First-principles data

| compound | space group | system | theory | result |
|---|---|---|---|---|
| ordered Cd0.625Hg0.375S | P3m1, trigonal | Te incorporated on the S sublattice (Te(S)) (site 3 of 8), substitution level 1/24 | HSE12 | theoretical gap between filled and empty levels 1.302 eV |
| CuF6Y | R-3, rhombohedral | neutral Y-on-Cu antisite (Y(Cu)), 32-site supercell | DD-PBE0 | theoretical gap between filled and empty levels 5.783 eV; net spin moment of the cell 6 μB; largest spin moment on one atom 1.388 μB |
| CGa2Nb3 | P4_132, cubic | vanadium incorporated on the Nb sublattice, substitution level 1/12 | HSEsol | theoretical gap between filled and empty levels 0.000 eV |
| Pb4S3Se | Pmm2 | neutral S vacancy (site 1 of 2), 32-atom cell | HSE06 | theoretical gap between filled and empty levels 0.000 eV |
| VNbO4 | C2/c | - | TASK | theoretical gap between filled and empty levels 0.216 eV |
| Cs2Ni3S4 | P63/mmc | Bi substituting for Ni, 1 in 12 | DD-r²SCANH | theoretical gap between filled and empty levels 0.000 eV |
| In4N3P | Pm, monoclinic | neutral N vacancy (V(N)) (site 1 of 3), 32-site supercell | LDA | theoretical gap between filled and empty levels 0.000 eV |
| GaIn6N7 | I-4m2, tetragonal | As incorporated on the N sublattice (As(N)) (site 1 of 4), As doping level: 14.3% | optB88-vdW | theoretical gap between filled and empty levels 0.000 eV |